First-principles data

Crystal, Symmetry, System, Method, Remark, Result
W3Pd13, Amm2, -, r2SCAN+D3(BJ), -, DOS near E_F (about ±0.4 eV) 0.710 states/eV per atom
VCr2Mn, F-43m, "(110) surface, 10.0 Å film", r2SCAN+rVV10, "doubtful: the run may have ended in a false, metastable or unconverged electronic or spin state", surface energy 3.56 J/m^2